DFT results

We ran r2SCAN meta-GGA on a (110) slab of Pt₅Al intermetallic (P4/mmm, tetragonal) (9.8 Å thick film) and found that its surface energy is 1.89 J/m².
We ran DFT-LDA on a (010) slab of magnesium cadmium telluride (Mg₂CdTe₃) (Cc, monoclinic) (6.8 Å thick film) (remark: doubtful: it includes the strain energy of another functional's geometry) and found that its surface energy is 0.40 J/m².
When the (110) surface of HgZnSSe (P2221) (12.2 Å film) is calculated with AM05, the surface energy is 0.27 J/m².
We ran EAM (force field) on a (101̄0) slab of TiAl₂ intermetallic (P6₃/mmc, hexagonal) (8.8 Å thick film) and found that its surface energy is 1.05 J/m².
When a (010)-oriented BaSiTe₃ surface (P1̄, triclinic) (7.7 Å thick film) is calculated with SCAN (remark: doubtful: it includes the strain energy of another functional's geometry), the surface energy is 0.24 J/m².
We ran DFT-LDA on the (10-10) surface of Zr3PtPd2Zn3 (P-62m) (12.3 Å film) (remark: doubtful: it includes the strain energy of another functional's geometry) and found that its surface energy is 2.38 J/m².
We ran r²SCAN+D3(BJ) on a (110) slab of ScAgCuIn intermetallic (F4̄3m, cubic) (9.2 Å thick film) and found that its surface energy is 1.59 J/m².
We ran r²SCAN+rVV10 on a (112̄0)-oriented GaAl₃N₂P₂ surface (P3m1, trigonal) (5.2 Å thick film) and found that its surface energy is 0.97 J/m².
We ran r2SCAN meta-GGA on a (100) slab of scandium copper selenide (ScCuSe₂) (C2/m, monoclinic) (12.5 Å thick film) and found that its surface energy is 0.33 J/m².
When a (001) slab of Hf₂Ta₃ intermetallic (C2/m, monoclinic) (8.7 Å thick film) is calculated with r2SCAN meta-GGA, the surface energy is 2.24 J/m².
When a (110) slab of strontium indium germanide (Sr₃In₄Ge₂) (C2/m, monoclinic) (17.2 Å thick film) is calculated with PET-OMat-S (machine-learned potential), the surface energy is 0.57 J/m².
We ran DFT-LDA on the (100) surface of TaNb2Si2 (P4/mbm) (13.4 Å film) (remark: doubtful: it includes the strain energy of another functional's geometry) and found that its surface energy is 2.82 J/m².
We ran optPBE-vdW on a (0001) slab of barium manganese nitride (Ba₃MnN₃) (P6₃/m, hexagonal) (13.6 Å thick film) (remark: doubtful: it includes the strain energy of another functional's geometry) and found that its surface energy is 0.56 J/m².
We ran PET-OMAD-S (machine-learned potential) on a (100) slab of Hf₅NbIn₂ intermetallic (I4/mmm, tetragonal) (10.8 Å thick film) and found that its surface energy is 1.50 J/m².
When the (100) surface of PbClI (P4/nmm) (11.8 Å film) is calculated with HISS+SOC (remark: doubtful: it includes the strain energy of another functional's geometry), the surface energy is 0.06 J/m².
We ran MS-B86bl on a (101̄0) slab of Mg₃La₃Au₂In intermetallic (P6̄2m, hexagonal) (13.1 Å thick film) (remark: doubtful: it includes the strain energy of another functional's geometry) and found that its surface energy is 0.97 J/m².